RPBE predicts that Pd_4/θ-TaN(0001):NH (1 ML, on the next N sites) (most favorable adsorption geometry found, cluster unreacted with the surface) (remark: the same calculation in r2SCAN+rVV10 missed its lab check; a lower flat form between the capping groups may have been missed; rests on an intact structure that is metastable against reacting with the surface; a cluster changed between flat and heaped in this method; an idealized termination) has a ΔE of fission into supported clusters of size 2 and 2 of 3.03 eV.
PBEsol gives a 4-atom Pd cluster on monolayer 1T-HfS2 (lowest form found, unreacted with the surface) (remark: the same calculation in r2SCAN+rVV10 missed its lab check; rests on an intact structure that is metastable against reacting with the surface) a ΔE of fission into supported clusters of size 2 and 2 of 0.12 eV.